crystal, space group, case, functional, result
CoPdZn6, P4/mmm, -, r2SCAN, a-axis lattice constant 3.736 Å; unit-cell parameter c 7.532 Å
Ti7NbN8, R-3m, "Bi on the Ti site (BiTi) (site 1 of 4), dopant: Bi, 14.3%", PBEsol, DOS within ~0.4 eV of EF 0.360 states/eV per atom
Sc2TiB6, P6/mmm, "(10-10) slab, slab thickness = 9.3 Å", PBEsol, surface energy σ 3.28 J m-2
ordered Rb0.5Li0.5Cl, Cmcm, "(100) slab, slab thickness = 4.1 Å", PBEsol, ionisation energy 6.52 eV